Simulation summary

formula  symmetry  method  formation energy per atom [eV/atom]
BiCoO6SbSr  P21  r²SCAN+U  -1.90
AlF7Se  P3  r²SCAN  -2.63
Cu8NiTa10F60  I4/m  r²SCAN+U  -2.98
SrHf2CoP4  Cmmm  r²SCAN  -0.93
CrGa2O5  C2/m  r²SCAN+U+rVV10  -2.12
As2CaSb  P-1  r²SCAN+rVV10  -0.62
AgO6SbTe  P-31c  r²SCANh  -1.07
AlAs3CdGe  I-42d  r²SCAN+rVV10  -0.27
OSb2  R-3m  r²SCAN+rVV10  -0.34
AlBN2  P21  r²SCAN  -1.45
ZnIn2As2Te  Imm2  r²SCAN  -0.44
Ba3O7Ti2  Fmm2  r²SCAN  -3.33
BaO6PdSc2  P63/mcm  r²SCAN  -2.71
O6SnTiY2  P21/m  r²SCAN+rVV10  -3.31
Cs4CuGaTe4  P-42m  r²SCAN+rVV10  -0.94
La3Ru7  P321  r²SCAN  -0.09
GeSb2Se5  P21/c  HSE06+D3  -0.26
BBaO4Y  Pmma  r²SCAN  -3.24
Fe4Ni3PtSi16  P4/mmm  PBEsol  -0.47
GeMoSe5  P-1  r²SCAN+rVV10  -0.43
InGa2Ge3  Cm  r²SCAN  0.05
Fe2O4Pb  Ama2  HSE06  -1.55
Ag2Bi4La2Pd  Amm2  r²SCAN+rVV10  -0.64
HgSSn  P21/m  r²SCAN+rVV10  -0.26
O5RuV2  R-3m  r²SCAN+U  -1.83
Ti11B18C2  P-6m2  r²SCAN  -1.09
IrSbTe4  P1  r²SCAN+rVV10  -0.19
Cu2O5Si  P-1  r²SCAN  -1.44
MnFe4B2P  I4/mcm  r²SCAN  -0.32
Co3In2RhTi2  P4/nmm  r²SCAN  -0.39
Zn3InAlN4  Pc  r²SCAN  -0.35
GeMnTi6  R-3m  r²SCAN  -0.17